amorphous In-Zn oxide (In:Zn = 1:1), 13 O atoms (those within 4 Å of the defect) at an O vacancy holding one H (charge +1; as H on metal; the missing O was bonded to 1 In and 3 Zn; nearest metals In at 1.8 Å, Zn at 2.1 Å, Zn at 2.3 Å, Zn at 3.1 Å and Zn at 3.3 Å)
functional: r²SCAN
remark: not checked against measurements; a learned potential made the glass; includes a lasting rearrangement of the glass; without the cell's charged background, about 0.2 eV higher per unit of positive charge
mean initial-state O 1s binding-energy shift (relative to the same atoms without the defect): 0.11 eV

Ir interstitial in a-La$_2$O$_3$, net charge 0, mean of per-cell minimum-energy sites
functional: r²SCAN
remark: not checked against measurements; a learned potential made the glass; charge or spin leaves the guest in some cells; the glass settled further in some cells
solution energy (against bulk Ir): 2.13 eV
solution energy (against a free Ir atom): -4.98 eV

gas-phase protonolysis CrO$_2$Cl$_2$ + CH$_3$CH(CH$_3$)OH → CrO$_2$(CH$_3$CH(CH$_3$)O)Cl + HCl
functional: ωB97X-D3(BJ)
activation entropy at 298 K and 1 bar (from separated reactants, singlet path): -179.1 J/(mol K)
zero-point contribution to the activation enthalpy (from separated reactants, singlet path): -9.1 kJ/mol

WC (P-6m2), interstitial In
functional: r²SCAN
remark: not checked against measurements; it pushes an atom of C off its site
solution energy (against bulk In): 14.68 eV

amorphous In-Ga-Zn oxide (In:Ga:Zn = 1:4:1), Ga atom (bonded to 5 O; 3.94 Å from the defect) at an O vacancy holding one H (charge -1; as H on metal; the missing O was bonded to 2 Ga and 1 Zn; nearest metals Zn at 1.6 Å, Ga at 1.7 Å, Ga at 1.9 Å, Ga at 3.2 Å and Ga at 3.2 Å)
functional: r²SCAN
remark: not checked against measurements; a learned potential made the glass; metals trap two of the electrons, and in HSE06 such forms are almost never as stable as charge +1; without the cell's charged background, about 0.2 eV higher per unit of positive charge; with the core hole its sign may differ
initial-state Ga 1s binding-energy shift (relative to its element's mean in the defect-free film): -0.66 eV
initial-state Ga 1s binding-energy shift (relative to the same atom without the defect): 0.03 eV

Si2=N• dangling bond near the Si$_3$N$_4$/Si(001) interface, 3.0 Å into the amorphous Si3N4 from interface 1, total charge 0, reaction: N-H → bare N + H on a nearby anion
functional: HSE06 + transition-state theory with a kT/h prefactor
remark: one path at one site in one model; not checked against measurements
log10 of the zero-point-corrected forward rate per second (at 125 °C): -10.7
log10 of the zero-point-corrected forward rate per second (at 400 °C): -0.8
log10 of the zero-point-corrected reverse rate per second (at 125 °C): 0.8
log10 of the zero-point-corrected reverse rate per second (at 400 °C): 6.0

Ti(cyclo[CCHCHCHCHCH])(C6H6) adsorbed on Si/Ti-terminated Ti5Si3(0001)
functional: rev-vdW-DF2
remark: the program warned about an electronic state
longest C-C bond length within the adsorbate: 1.55 Å

dimerized Si(100) (2×1) fully covered by OH/H pairs, one per dimer, with the OH groups in line along one side of the row, intact adsorbed SiMe3(OMe), surface concentration Γ = 0.85 nm⁻²
functional: r2SCAN on r2SCAN+rVV10 geometries
remark: the surface is metastable, as it has a lower form
shift of the vacuum level by the adsorbate (relative to the adsorbate-free surface): -0.69 eV

the reactant complex of the gas-phase abstraction Hf(CH3O)4 + NH2 → Hf(CH3O)3(HCHO) + NH3, doublet
functional: ωB97X-D3(BJ)
entropy at 298 K and 1 bar relative to the separated reactants: -117.9 J/(mol K)
Hf-N distance (additional bond between the two reactants): 2.41 Å
Hf-N Mayer bond order (additional bond between the two reactants): 0.29
total Hirshfeld charge on the first reactant's atoms: -0.23 e
net spin population on the first reactant's atoms: 0.06

β-ZrF$_4$ (-111) surface, reaction Zr* + 4 F* + 2 SiH4(g) → Zr vacancy + ZrH2F2(g) + 2 SiH3F(g) at a top Zr atom (originally bonded to 6 F), 1.80 nm² supercell
functional: rev-vdW-DF2//r2SCAN+rVV10
remark: r2SCAN+rVV10 missed its lab check on which materials etch
overall reaction energy per atom removed: 4.37 eV

pristine Ir(111), band of the Si-H stretch of SiH bonded to three Ir (one mode per cell) at the reacting site after the step SiH2Cl* → SiH2* + Cl* (earlier: SiH2Cl2 dissociates at its bond to Cl), 1.0 nm² surface cell
functional: r2SCAN+rVV10
remark: one H had left the Si atom beforehand, which the equation doesn't show; the product may have lower forms
mean length of the stretching bonds: 1.482 Å
Cartesian force constant between the bond's two atoms (along the bond): 17.3 eV/Å²

AlN:Mg (layered hexagonal, planarity enforced, Mg = 6.25% of cations, compensating V_N = 2.08% of N sites), stress-free, Al$_{45}$Mg$_3$N$_{47}$ SQS supercell, one configuration
functional: r²SCAN
remark: not checked against measurements
energy relative to the wurtzite phase: 163.7 meV per formula unit

protolytic elimination of HBr from BBr$_3$ + HN(CH$_3$)$_2$ to form BBr$_2$N(CH$_3$)$_2$ in the gas phase
functional: ωB97X-D3(BJ)
reaction entropy at 298 K and 1 bar: -20.1 J/(mol K)
zero-point contribution to the reaction enthalpy: -8.1 kJ/mol

the reaction Zn(C2H5)2* + WO2Cl2* → Zn(C2H5)2Cl* + WO2Cl* on W(110)
functional: harmonic transition-state theory on optB88-vdW//rev-vdW-DF2
remark: the same calculation in rev-vdW-DF2 missed its lab check on barriers; a bond is so stretched that an adsorbate may be little more than its pieces; the path's real top is probably higher; only an estimate, as no saddle converged
log10 of the backward rate constant in s⁻¹ (300 °C, per site at unit coverages): 6.6

the aqueous cleavage of the Si-N bond of Si(OH)F2-NHSiH3 (a cluster model of silicon nitride) by H3PO4 with H3O⁺, 3 further explicit waters, etchant at 1 mol/L, its parts already together, an alternative to the lowest path found, associative path
functional: ωB97M-V/SMD//B3LYP-D4
remark: this method missed its lab check; rough, as a constrained structure stands in for a saddle; ωB97M-V's Si-N barriers are far below those from measured etch rates
Gibbs energy barrier at 25 °C (largest rise from the reactants or any minimum reached first): 51.8 kJ/mol

AlN (aluminum nitride), complex formed by substitutional Ge on the Al site and substitutional Ge on the Al site, q = 0
functional: r²SCAN
Bader charge of Al (one atom 3.4 Å from the defect's centre): 2.41 e
Bader charge of Al (one atom 3.5 Å from the defect's centre): 2.41 e
Bader charge of Al (one atom 3.6 Å from the defect's centre): 2.43 e
Bader charge of N (mean over 2 atoms 4.0 Å from the defect's centre): -2.40 e
Bader charge of Al (mean over 3 atoms 4.1 Å from the defect's centre): 2.41 e
Bader charge of Al (mean over 2 atoms 4.4 Å from the defect's centre): 2.41 e

amorphous oxide of Ga and Zn in the atomic ratio 1:2, O atom (bonded to 2 Ga and 1 Zn; 2.80 Å from the defect) at interstitial H (charge -1; as H on metal; nearest metals Ga at 1.6 Å, Zn at 2.9 Å, Zn at 3.1 Å, Ga at 3.2 Å and Zn at 3.4 Å)
functional: LAK on r2SCAN geometries
remark: such values missed their lab check; a learned potential made the glass; usually not the lowest form at this charge
quadrupole coupling C_Q of ¹⁷O: 4.44 MHz

amorphous In-Ga-O (In:Ga = 3:1) containing one interstitial O$_2$ molecule, charge -1, as a superoxide ion, with O bonded to In at 2.31 Å, and O bonded to In at 2.32 Å, In at 2.50 Å
functional: r²SCAN
remark: a learned potential made the glass
O-O bond length: 1.330 Å
highest harmonic wavenumber of the defect's atoms, with the host held: 1142 cm-1
mean Bader charge of that O: -0.40 e

α-alumina (R-3c), complex formed by substitutional Ge on the Al site and substitutional Ge on the Al site, charge -1, spin 1/2, about C1 symmetry, nucleus: O with 3 Al at 1.82 to 1.94 Å and 1 Ge at 2.04 Å, 2.04 Å from the atom with the most spin
functional: r2SCAN on HSE06 geometries
remark: this charge is never the stable one; in a test radical the isotropic part was over 25% off the all-electron value
isotropic ¹⁷O hyperfine coupling a: -166 MHz
axial ¹⁷O hyperfine coupling b (A∥ = a + 2b): -26.1 MHz

amorphous In-Ga-Zn-O (In:Ga:Zn = 2:1:2), O atom (bonded to 3 In and 1 Zn; 3.00 Å from the defect) at an O vacancy (charge +2; the missing O was bonded to 1 In, 1 Ga and 2 Zn; nearest metals Ga at 2.1 Å, Zn at 2.4 Å, In at 2.6 Å, Zn at 2.8 Å and In at 3.1 Å)
functional: r²SCAN
remark: such values missed their lab check; a learned potential made the glass; includes a lasting rearrangement of the glass
quadrupole coupling C_Q of ¹⁷O: 3.79 MHz
field-gradient asymmetry η: 0.47

SiF$_4$ on Si-terminated tetragonal WSi$_2$(112) with 9.6 preadsorbed F atoms per nm², supercell area of 1.24 nm²
functional: RPBE//rev-vdW-DF2
remark: the same calculation in rev-vdW-DF2 missed its lab check on clean surfaces; the surface itself rearranges; may include a further rebuilding of the surface
adsorption energy (negative if bound): 0.08 eV
change in adsorption energy from the clean surface (positive if weaker): 0.01 eV

GaAs (gallium arsenide), complex formed by substitutional N on the As site and substitutional O on the As site, charge 0, spin 1/2, about Cs symmetry, nucleus: Ga with 4 As at 2.45 to 2.46 Å, 4.06 Å from the atom with the most spin, mean of 2 alike
functional: DD-PBE0 on HSE06 geometries
remark: this charge is never the stable one; the isotropic part lacks core polarization
isotropic ⁶⁹Ga hyperfine coupling a: 82.9 MHz
axial ⁶⁹Ga hyperfine coupling b (A∥ = a + 2b): 5.03 MHz

gaseous Ni(Me-amd)2, Me-amd: N,N'-dimethylacetamidinate
functional: PBE0-D3(BJ)//ωB97X-D3(BJ)
energy of the triplet relative to the singlet: 18.0 kJ/mol

the aqueous cleavage of the Ga-Sb bond of Ga(OH)2(H2O)-SbH2 (a cluster model of GaSb) by acid hydrolysis with H3O⁺, 3 further explicit waters, etchant at 1 mol/L, hydrolysis
functional: ωB97M-V/C-PCM//B3LYP-D4
remark: this method missed its lab check; includes the metal's uptake of water; the metal may hold too few waters
Gibbs energy of the intermediate relative to the separated reactants (with the bond whole and no new group other than water on the metal, 25 °C): 44.4 kJ/mol
Gibbs energy of the product complex relative to the separated reactants (25 °C): 20.7 kJ/mol

amorphous oxide of In and Zn in the atomic ratio 1:5, O atom (bonded to 4 Zn; 2.82 Å from the defect) at an O vacancy holding two H (charge 0; as two H on metals; the missing O was bonded to 2 In and 2 Zn; nearest metals Zn at 2.1 Å, Zn at 2.1 Å, In at 2.2 Å, In at 2.8 Å and Zn at 3.2 Å)
functional: LAK on r2SCAN geometries
remark: such values missed their lab check; a learned potential made the glass
quadrupole coupling C_Q of ¹⁷O: -2.16 MHz

Au_Ti in a-Ti$_{47}$N$_{33}$O$_{20}$, site average
functional: r²SCAN
remark: not checked against measurements; a learned potential made the glass; some hops differ from the host atom's; some hops don't start from their lowest state; only 2 sites gave a value; sites were chosen for an easy hop of the host's atom
binding energy to a neighbouring Ti vacancy (positive if they attract): 0.38 eV
activation energy of the vacancy hop relative to Ti's own (barrier difference less binding): -0.27 eV

O vacancy holding one H in amorphous In-Sn oxide (In:Sn = 1:1)
functional: HISS
remark: a learned potential made the glass; not checked against measurements
standard deviation over sites of the reaction energy per H of filling the vacancy from H2 gas (charge 0 when empty and +1 when filled, Fermi level at the conduction band minimum): 0.45 eV
standard deviation over sites of the reaction energy per H of filling the vacancy from H2 gas (charge +2 when empty and +1 when filled, Fermi level at the conduction band minimum): 0.36 eV

amorphous In-Ga-Zn oxide (In:Ga:Zn = 2:3:1), O atom (bonded to 1 In and 2 Ga; 3.24 Å from the defect) at an O vacancy (charge +2; the missing O was bonded to 1 In and 2 Ga; nearest metals In at 2.0 Å, Ga at 2.3 Å, Ga at 2.5 Å, Ga at 3.5 Å and Ga at 3.7 Å)
functional: LAK on r2SCAN geometries
remark: such values missed their lab check; a learned potential made the glass; includes a lasting rearrangement of the glass
quadrupole coupling C_Q of ¹⁷O: 5.24 MHz

aqueous species Ge(C$_2$O$_4$)$_2$(OH)(H$_2$O)⁻, octahedral, singlet, ligand bound by 4 carboxyl O; ligand, in any protonation state: oxalate
functional: ωB97M-V/SMD//B3LYP-D4 with 12 explicit outer waters
total intrinsic atomic orbital charge on the outer waters: -0.09 e

2×1-reconstructed (100) face of germanium with each row consisting of identically oriented OH–Ge–Ge–H dimers, band of the Hf-O stretch of OH bonded to Ge and Hf (mixed with the antisymmetric Hf-Cl stretch of Cl bonded to Hf; one mode per cell) at the reacting site after the step O-H* + HfCl4 → O-HfCl3* + HCl, 1.3 nm² surface cell
functional: rev-vdW-DF2
remark: the product may have lower forms
harmonic wavenumber: 362 cm-1

a-La$_2$Si$_2$O$_7$, reaction Si-O + HF → Si-F + H-O of one molecule with one Si-O bond, one bond chosen as representative, 1.66 Å long, coordination 4 O at the attacked Si and 2 Si at the leaving O, angle at that O 118°
functional: rev-vdW-DF2 on r2SCAN+rVV10 geometries
remark: barely checked against measurements; a learned potential made the glass; other bonds change too; probably about 0.2 eV too low, to judge by coupled cluster on molecules; the search is unsure in glasses with a metal; the highest of 2 saddles; includes the molecule's move from another atom, where it may react more easily; the attacked bond doesn't fully break
activation barrier (from the molecule's lowest state beside the bond): 0.43 eV

amorphous oxide of Ga and Zn in the atomic ratio 5:1, Zn atom (bonded to 4 O at 1.95 to 2.02 Å), pristine structure from quench run 8
functional: r2SCAN with semicore states
remark: such values missed their lab check; a learned potential made the glass
quadrupole coupling C_Q of ⁶⁷Zn: -8.9 MHz